First-principles data

Formula  Symmetry  Functional  Mean Bader basin volume (Cu) [Å³]  Mean Bader basin volume (C) [Å³]  Mean Bader basin volume (N) [Å³]  Mean Bader basin volume (H) [Å³]  Mean Bader basin volume (S) [Å³]  Mean Bader basin volume (I) [Å³]
C16H14Cu2I2N4S2  P21/c  r²SCAN+rVV10  16.6  9.5  14.3  6.0  25.7  42.3